anatase TiO2 with 2 Al for Ti and 1 O vacancy in 16 formula units, one quasi-random cell, stress-free, space group P1, the ideal anatase cell's axes a ≤ b
functional: DFT-LDA
remark: the same calculation in PBEsol on the r2SCAN+rVV10 structure missed its lab check
optical permittivity along a: 6.26
optical permittivity along b: 6.05
optical permittivity along c: 5.73

Pt (Fm-3m), Ru on Pt's site at the intrinsic stacking fault on (111)
functional: PBEsol on r2SCAN geometries
remark: not checked against measurements; this method finds another magnetic state
segregation energy (on the site nearest the fault plane, negative if bound): 0.014 eV
segregation energy (on the lowest site near the fault, negative if bound): -0.028 eV

reaction Ni(dmap)* → Ni(CH3N(CH3)CH2C(CH3)O)* + H* on Ni-terminated δ-Ni2Si(100) (axes b < a < c), dmap: 1-dimethylamino-2-propoxide
functional: rev-vdW-DF2
C-H distance in the transition state (breaking bond): 1.93 Å
magnitude of the transition state's imaginary frequency (rigid slab): 247 cm-1
net Bader charge on the adsorbate in the transition state: -0.23 e
zero-point correction to the forward barrier: -0.20 eV

t-Hf0.5Zr0.5O2:Sc (P42/nmc) with 6.25% Sc on the cation sublattice and 1.56% charge-compensating V_O on the O sublattice, lattice-matched to the polar phase's (111) plane under +3% biaxial strain, own minimum-energy orientation, cation disorder from a single Hf15Zr15Sc2O63 SQS
functional: r2SCAN+rVV10
remark: not checked against measurements; the tetragonal cell is distorted, and is tetragonal only on average
shortest edge of the pseudocubic cell: 5.095 Å
middle edge of the pseudocubic cell: 5.134 Å
longest edge of the pseudocubic cell: 5.231 Å

polar o-Hf0.5Zr0.5O2 with 12.5% of the cations replaced by Ce, σ = 0, Hf14Zr14Ce4O64 SQS (one configuration), lowest path found for P reversal of 32 f.u., no constraint on the path
functional: DFT (PBEsol)
remark: not checked against measurements; may be too low; the saddle is unconfirmed
switching barrier: 33.8 meV per formula unit

an extra Mo atom in amorphous TiSi, relaxed from the largest voids, mean over sites
functional: PBEsol on r2SCAN geometries
remark: the same calculation in r2SCAN missed its lab check; a learned potential made the glass; other atoms move most in some hops; some hops end in hardly any well; single hops understate the barrier to diffusion
barrier of the easiest single hop: 1.52 eV
solution energy at the easiest hop's saddle (against bulk Mo): 1.65 eV

gaseous WCl2Br⁻, anion of: bromodichlorotungsten
functional: ωB97M-V//ωB97X-D3(BJ)
ground-state spin multiplicity: 5

single Sc_Si defect 3.1 Å beneath the Si-terminated (111) surface of C54-TiSi2, axis convention a < b < c
functional: BEEF-vdW on rescaled rev-vdW-DF2 geometries
remark: the same calculation in rev-vdW-DF2 missed its lab check on pure metals; the clean surface is partly reconstructed
substitution energy (Sc taken from solid Sc, Si returned to solid Si): 0.64 eV
segregation energy (from the like site 4.4 Å deep, negative if this site is favored): -0.36 eV

CuAl (C2/m), Mg on Cu's site, the 4i Cu site whose nearest neighbor is Al at 2.38 Å, cell with β = 125°
functional: DFT (PBEsol)
remark: not checked against measurements
formation energy relative to that of Mg's most stable site (extreme Cu-rich limit, where a native defect costs no energy): 1.49 eV
formation energy relative to that of Mg's most stable site (extreme Al-rich limit, where a native defect costs no energy): 0.56 eV
formation energy relative to that of Mg's most stable site (chemical potentials midway between their two extremes): 1.03 eV

excess nitrogen atom in a-WSi2, in one cell, at the highest saddle of the easiest endless path, with nearby atoms Si 1.79, Si 1.85, Si 1.99, W 2.35 Å away, without zero-point energy
functional: PBEsol on rescaled r2SCAN geometries
remark: not checked against measurements; for H in metallic glasses such barriers are mostly above the measured ones; a learned potential made the glass
activation energy of permeation (per atom, from N2 gas): 0.95 eV
activation energy of diffusion: 1.56 eV

m-HfO2 (001) slab in vacuum (P21/c, 6 cation layers), 2×1 cell, bare, doped with 2 Al for Hf and 1 O vacancy per 53 Å² cell, dopants in the second cation layer
functional: r2SCAN on r2SCAN+rVV10 geometries
remark: the same calculation in r2SCAN+rVV10 missed its lab check
segregation energy from the film's middle (negative if favorable): -0.363 eV per Al

amorphous InGaO_x (In/Ga = 3/1), O atom (bonded to 4 In; 3.41 Å from the defect) at an O vacancy (charge 0; the missing O was bonded to 3 In; nearest metals In at 1.7 Å, In at 2.0 Å, In at 2.1 Å, In at 3.7 Å and In at 3.7 Å)
functional: HSE06 on r2SCAN geometries
remark: such values missed their lab check; a learned potential made the glass; the structure isn't a minimum in HSE06; it may ionize in a larger cell
quadrupole coupling C_Q of ¹⁷O: -1.17 MHz

indium gallium zinc oxide (P2/m), point defect Fe_Ga, Ga and Zn ordered in rows, charge +1, spin 2, about Cs symmetry, nucleus: O with 1 Fe at 1.83 Å and 2 Zn at 2.00 Å, 1.83 Å from the atom with the most spin
functional: hybrid DFT (HSE06)
isotropic ¹⁷O hyperfine coupling a: -12.8 MHz
axial ¹⁷O hyperfine coupling b (A∥ = a + 2b): 1.07 MHz
net spin on the atom (in its Voronoi cell): 0.155 electrons
net s spin on the atom (in its PAW sphere): 0.006 electrons
net p spin on the atom (in its PAW sphere): 0.122 electrons

β-Si3N4(0001) surface terminated with 6.0 NH2 and 6.0 NH per nm², band of the bend of NH bonded to two Si (the higher in wavenumber of 2 such; one mode per cell) at the reacting site before the step N-H* + Hf(NEtMe)4 → N-Hf(NEtMe)3* + HNEtMe, lateral cell size 1.5 nm²
functional: DFT (PBEsol)
remark: not checked against measurements; rough, from few k-points
infrared intensity (per cell, summed over both in-plane directions): 240 km/mol

H-capped silicon (100)-(2×1) surface, one H on each atom of the dimers, reaction Si-H* + Hacac → Si-acac* + H2 (Hacac = acetylacetone (enol)), at a gas pressure of 10 Pa, in a 1.18 nm² simulation cell
functional: transition-state theory on optB88-vdW//r2SCAN+rVV10
remark: r2SCAN+rVV10 missed its lab check on sticking probabilities; a higher saddle may lie on the way
Arrhenius activation energy of the reaction from the adsorbed state (250 °C): 1.19 eV
log10 of the rate constant of the reaction from the adsorbed state in s⁻¹ (250 °C): 0.9
log10 of the reverse rate constant in s⁻¹ (250 °C): -3.5
log10 of the reaction probability per collision (250 °C): -12.1

bare AlN(10-10), surface N atom (bonded to 3 Al, and to Hf of the adsorbate; level with the adsorbate-free surface's top heavy atom) beside the adsorbed product of the step Hf(NMe2)4 → Hf(NMe2)3* + NMe2*, coverage 1.08 per nm²
functional: PBEsol ΔSCF on r2SCAN+rVV10 geometries
remark: its lab check passed, but had no case like this; the product may have lower forms
core-level N 1s binding energy (from the vacuum level of the adsorbate-free surface, calibrated to one measured line): 401.15 eV
core-level N 1s binding-energy shift (relative to the substrate's own line): -0.21 eV

organosilicate glass (SiCOH) with CH3/Si = 2/3 (Si27C18O45H54 model), reaction Si-O + HF → Si-F + H-O of one molecule with one Si-O bond, attack on Si bonded to 3 O and 1 C, cleaving one 1.63 Å bond to O that bridges 2 Si at 134°, site chosen for low TS energy
functional: rev-vdW-DF2 on r2SCAN+rVV10 geometries
remark: the same calculation in r2SCAN+rVV10 missed its lab check on reaction energies; the glass is a bond-switching model
reaction energy (from the free gas and the empty glass, negative if favourable): -0.25 eV

non-crystalline Ga2O3, Ga atom (with a share of the trapped electrons; neighbours O at 1.89, 1.94 and 1.95 Å; nearest metal Ga at 2.49 Å; 1.63 Å from the defect) at an O vacancy holding one H (charge -1; as H on metal; the missing O was bonded to 3 Ga; nearest metals Ga at 1.6 Å, Ga at 1.6 Å, Ga at 2.1 Å, Ga at 3.3 Å and Ga at 3.4 Å)
functional: HSE06 on r2SCAN geometries
remark: such values missed their lab check; a learned potential made the glass; metals trap two of the electrons, and in HSE06 such forms are almost never as stable as charge +1
quadrupole coupling C_Q of ⁷¹Ga: -30.0 MHz
field-gradient asymmetry η: 0.16

loss of one F atom from adsorbed SiHF to the W(110) surface, leaving SiH* and F*
functional: optB88-vdW//rev-vdW-DF2
remark: the same calculation in rev-vdW-DF2 missed its lab check
activation barrier from the adsorbed reactant: 0.76 eV

loss of one O atom from adsorbed CO2 to the Ru(0001) surface, leaving CO* and O*
functional: harmonic transition-state theory on rev-vdW-DF2
remark: this method missed its lab check on barriers
log10 of the forward rate constant in s⁻¹ (200 °C): 10.6
log10 of the forward rate constant in s⁻¹ (300 °C): 11.2
log10 of the forward rate constant in s⁻¹ (400 °C): 11.5
log10 of the backward rate constant in s⁻¹ (300 °C, per site at unit coverages): -1.8
log10 of the reaction probability per collision from the gas (300 °C): -0.7

bare tetragonal W2N(001), of the β-Mo2N type, reaction RuO4 → RuO3* + O*, 1.46 nm² cell, gas at 10 Pa
functional: transition-state theory on rev-vdW-DF2//r2SCAN+rVV10
remark: this method missed its lab check on sticking probabilities; a higher saddle may lie on the way; its electronic state is in doubt; other bonds change too; the saddle may be that of another motion; the slab has a lower form
Arrhenius activation energy of the reaction from the adsorbed state (250 °C): 1.03 eV
log10 of the rate constant of the reaction from the adsorbed state in s⁻¹ (250 °C): 3.7
log10 of the forward rate per site in s⁻¹, ignoring the reverse reaction (250 °C): 3.6

LaIrIn5 (P4/mmm), r2SCAN-relaxed structure
functional: HSE06 + Boltzmann transport with a constant relaxation time
remark: the same calculation in r2SCAN missed its lab check on Hall coefficients for a constant mean free path
ordinary weak-field Hall coefficient at 295 K (negative if electron-like) (field along a): 1.18 ×10⁻¹⁰ m³/C
ordinary weak-field Hall coefficient at 295 K (negative if electron-like) (field along c): -4.36 ×10⁻¹⁰ m³/C
ordinary weak-field Hall coefficient at 295 K (negative if electron-like) (averaged over directions): -0.667 ×10⁻¹⁰ m³/C

B-ditantalum pentoxide, point defect Be_Ta
functional: r2SCAN with HSE06 band edges
remark: a charge may not be stable; the host's gap is unsure; the carriers probably lie mostly on the host's atoms
transition level above valence band (+2/+1): 1.20 eV
transition level below conduction band (+2/+1): 3.54 eV
transition level above valence band (+1/0): 1.43 eV
transition level below conduction band (+1/0): 3.31 eV

a free-standing (110) film of 6 cation layers cut from tetragonal (P42/nmc) HfO2, indexed on a 3.6 × 3.6 × 5.2 Å cell, with 2 H2O taken up on each face per 26 Å² cell
functional: one-shot HSE06 on r2SCAN+rVV10 orbitals and geometries
remark: not checked against measurements; it may have no barrier to the lower form; only metastable
energy relative to the bulk monoclinic (P21/c) phase and free H2O at 0 K: 118.8 meV per cation

MgF2 surface with (110) orientation, ligand transfer F* + Hhfac → hfac* + HF, which hands hfac to a top Mg atom (originally bonded to 5 F), lateral cell area of 1.58 nm²
functional: ωB97M-V//r2SCAN+rVV10
remark: not checked against measurements
adsorption energy before reaction (negative if bound): -1.54 eV
reaction energy (from the separated reactants to the separated products, in the surface's lowest form found): -0.70 eV

copper (Fm-3m), interstitial-substitutional O-P pair (P on the Cu site), supercell, N_sites = 108
functional: DFT (r2SCAN)
remark: not checked against measurements
binding energy (of the most stable configuration found, positive if they attract): 0.465 eV

surface reaction CH3NC(CH3)NCH2* + O* ⟶ CH3NC(CH3)NCH* + OH* on the Ir(111) slab
functional: rev-vdW-DF2
C-H distance in the transition state (breaking bond): 1.38 Å
H-O distance in the transition state (forming bond): 1.27 Å
magnitude of the transition state's imaginary frequency (rigid slab): 1539 cm-1
net Bader charge on the adsorbate in the transition state: -0.85 e
zero-point correction to the forward barrier: -0.16 eV

Si_Al in IrAl(110) (Al/Ir-terminated, site depth 2.2 Å)
functional: r2SCAN+rVV10 on rescaled rev-vdW-DF2 geometries
remark: the same calculation in rev-vdW-DF2 missed its lab check on pure metals
substitution energy (Si taken from solid Si, Al returned to solid Al): 0.69 eV
segregation energy (from the like site 4.4 Å deep, negative if this site is favored): -0.39 eV

the first transition state in the aqueous cleavage of the Ge-H bond of Ge(SiH3)(OH)2-H (a cluster model of SiGe) by HF2⁻, 3 further explicit waters, etchant at 1 mol/L, associative path; at this point: Ge-F forms and H transfer
functional: B3LYP-D4/C-PCM
Ge-H distance (bond to the leaving group): 1.539 Å
magnitude of the imaginary frequency: 43 cm-1
Ge-F distance (forming bond): 2.852 Å
angle between the forming bond and the bond to the leaving group: 85 degrees

the gas-phase dissociative electron attachment e⁻ + SiH2(PH3) → SiH(PH3)⁻ + H
functional: PBE0-D3(BJ)//ωB97X-D3(BJ)
remark: not checked against measurements
thermochemical threshold energy at 0 K: 2.40 eV

In on Sn's site in free-standing monolayer 1T-SnSe2
functional: hybrid DFT (HSE06)
remark: the defect holds the carrier little better than the perfect sheet does; such values missed their lab check
transition level above valence band (+2/+1): -0.24 eV
transition level below conduction band (+2/+1): 1.76 eV
transition level relative to the vacuum level (+2/+1): -6.82 eV

gas-phase reaction CuCl(py) → CuCl + pyridine, py: pyridine
functional: a collision-limit estimate on CCSD(T)//PBE0-D3(BJ)
remark: not checked against measurements
log10 of an upper bound on the high-pressure rate constant in s⁻¹ (200 °C): -5.0
log10 of an upper bound on the high-pressure rate constant in s⁻¹ (300 °C): -1.0
log10 of an upper bound on the high-pressure rate constant in s⁻¹ (400 °C): 1.8